Task: estimate the GGA-PBEsol result for tetragonal Al5PtCo4 (P4/mmm) (+2.25% shear, axes [110] and [001]) (remark: without LO-TO splitting).
Answer: highest zone-center phonon frequency 412 cm-1

Q: What does PET-OMat-S (machine-learned potential) give for Ta3ZrW2 (P4/mmm) (on the lattice of Ta3NbW2) (remark: without LO-TO splitting)?
A: The highest zone-center phonon frequency is 195 cm-1.

Q: What does r²SCAN give for FeNi3Al4 (P4/mmm) (+2.4% biaxial strain in the (100) plane, other dimensions held) (remark: without LO-TO splitting)?
A: The highest zone-center phonon frequency is 352 cm-1.

Task: estimate the GGA-PBEsol result for Cs2OsO2F4 (C2/m) (+2.4% uniaxial strain along [001], other dimensions held) (remark: without LO-TO splitting).
Answer: highest zone-center phonon frequency 925 cm-1

Task: estimate the PET-OMAD-S (machine-learned potential) result for monoclinic AlInBAs3 (Cm) (remark: without LO-TO splitting).
Answer: highest zone-center phonon frequency 596 cm-1

Task: estimate the HSE06 result for rhombohedral cadmium cyanamide (CdCN2) (R-3m) (+2.4% shear, axes [11-20] and [1-100]) (remark: without LO-TO splitting).
Answer: highest zone-center phonon frequency 2058 cm-1

Q: What does PET-MAD-S 1.6 (machine-learned potential) give for tetragonal Zr2La2O5Se2 (I4/mmm) (under 6 GPa) (remark: without LO-TO splitting)?
A: The highest zone-center phonon frequency is 863 cm-1.

Q: What does r²SCAN give for orthorhombic Ga2Al3As5 (Imm2) (remark: without LO-TO splitting)?
A: The highest zone-center phonon frequency is 369 cm-1.